{"formula": "La2PS (110) surface", "sg": "P4/mmm", "case": "top layer La2PS, then La2PS", "xc": "r2SCAN+rVV10", "vacuum work function [eV]": 2.59}
{"formula": "SrPdSi3 (101) surface", "sg": "I4mm", "case": "top layer a half-occupied layer of Sr, then Si", "xc": "r2SCAN", "vacuum work function [eV]": 2.61}